Calculated properties

According to PBE+D3(BJ), quartz (silicon(IV) oxide) in P3_221 (remark: doubtful: it includes the strain energy of another functional's geometry) has an energy relative to the C2221 structure of -49.69 meV/atom.